DFT results

LDA+U gives NiC2N2SeS (Cm) a net magnetization of 0.29 Bohr magnetons per atom.
HSE06 gives Fe3NiB2 (Fmm2) a net magnetization of 1.38 Bohr magnetons per atom.
HSE12s gives CsNaCrCl6 (P312) (on the lattice of CsNaMoCl6) a net magnetization of 0.22 Bohr magnetons per atom.
LDA gives Sc3Co2Ga (P4/mmm) (uniaxially strained by -3.6% along [001]) a net magnetization of 0.09 Bohr magnetons per atom.